First-principles data

Within r2SCAN+rVV10, polar orthorhombic Hf0.5Zr0.5O2 (space group 29) with a cation-site Ce fraction of 6.25% ((111) film at +2% biaxial strain, one quasi-random Hf15Zr15Ce2O64 cell) is found to have a mean Born effective charge of Ce of 5.46 e, a mean Born effective charge of Hf of 5.28 e, a mean Born effective charge of Zr of 5.35 e and a mean Born effective charge of O of -2.66 e.